{"compound": "an O vacancy holding one H in amorphous In-W-Zn oxide (In:W:Zn = 3:1:2)", "system": "12 sampled sites that can trap electrons, Fermi level at the conduction band minimum", "method": "HISS", "remark": "a learned potential made the glass; not checked against measurements; single trapped electrons weren't searched, and may be lower in hybrids", "share of sites whose stable charge is -1 [%]": 67, "share of sites whose stable charge is +1 [%]": 33}
{"compound": "H interstitial defect in a low-density amorphous InGaZnO₄ network (5.24 g cm⁻³)", "system": "32 electron-trapping sites sampled, Fermi level at the CBM", "method": "HSE06", "remark": "a learned potential made the glass", "share of sites whose stable charge is -1 [%]": 3}